Calculated properties

## orthorhombic CuSiO₃ (copper metasilicate) [Pmma, No. 51], Pt_Cu, 1 out of 6
r2SCAN+rVV10 results
remark: not the ground state
net spin moment of the cell: 5 μB
largest spin moment on one atom: 0.729 μB

## (112̄0)-oriented rhombohedral TaWMo₄Al₂ surface [R3̄m, No. 166], 6.6 Å thick film
DFT-r2SCAN results
density of states within about 0.2 eV of the Fermi level: 0.960 states/eV per atom

## (010)-oriented orthorhombic Ni₅Si surface [Pmmn, No. 59], 10.9 Å thick film
DFT-HSE06 results
remark: doubtful: it includes the strain energy of another functional's geometry
surface energy: 1.7 J/m²

## CaZn3Ge2 [C2/m], (001) surface, 13.5 Å film
r2SCAN+SOC results
remark: doubtful: it includes the strain energy of another functional's geometry
surface energy: 0.7 J/m²